Simulation summary

With r²SCAN, we obtain for CuAlGe2P4 [Pc] a calculated band gap of 0.89 eV.
With r²SCANh, we obtain for NaLa7Ta7IO32 [P1] a calculated band gap of 4.45 eV.
Calculations on Bi3SbS6 [P21/m] with HSE06 yield a calculated band gap of 1.55 eV.
With HSE06, we obtain for FrRbS [R-3m] a calculated band gap of 2.54 eV.
Calculations on ScGaO3 [P63cm] with r²SCAN yield a calculated band gap of 3.87 eV.
Calculations on Sr2CuO2Cl [R-3m] with r²SCAN yield a calculated band gap of 2.86 eV.
With r²SCAN, we obtain for TaWGaB2 [Pmmn] a calculated band gap of 0.00 eV.
Calculations on BiHf17Sn6O48 [P2] with HSE06 yield a calculated band gap of 1.80 eV.
Calculations on BaPd2Pt6HgSi8 [P1] with PBEsol yield a calculated band gap of 0.00 eV.
Calculations on Ba3InSb3 [Cmce] with HSE06 yield a calculated band gap of 0.70 eV.
With HSE06, we obtain for ZnInAlO4 [Cmcm] a calculated band gap of 3.35 eV.
Calculations on Ac2Mo3O12 [C2/c] with HSE06 yield a calculated band gap of 5.23 eV.
Calculations on Cd3Si2I6F8 [P-3] (start: r²SCAN) with GW (G₀W₀@r²SCAN) yield a calculated band gap of 4.35 eV.
Measurements on LiGaO2 (Pna21) find a band gap of 5.2 eV. Calculations on alpha-LiGaO2 [R-3m] with an optimally tuned hybrid with spin-orbit coupling yield a calculated band gap of 6.96 eV.
Calculations on SrIr2As2 [I4/mmm] with r²SCAN+rVV10 yield a calculated band gap of 0.00 eV.
With r²SCAN+rVV10, we obtain for NaAl3Ge [P4/nmm] a calculated band gap of 0.00 eV.
With HSE06, we obtain for DyPdSb [Pnma] (remark: 4f levels left out) a calculated band gap of 0.00 eV.
Calculations on RbPb26Se26F [I4mm] with HSEsol yield a calculated band gap of 0.73 eV.
With HSE06, we obtain for Cu2HgSiTe3Se [Cm] a calculated band gap of 0.71 eV.
Calculations on beta-NaAlO2 with HSE06 yield a calculated band gap of 5.63 eV.
Calculations on MoGa6Al7Sb7As7 [R3] with HSE06 yield a calculated band gap of 0.00 eV.
With r²SCAN+rVV10, we obtain for Rh2SnSb2 [P63/mmc] a calculated band gap of 0.00 eV.
Calculations on ordered Mg0.8Hg0.2S [I4/m] with HSE06 with spin-orbit coupling yield a calculated band gap of 1.45 eV.
With HSE06, we obtain for KPrPd6O8 [Pm-3] (remark: 4f levels left out) a calculated band gap of 0.39 eV.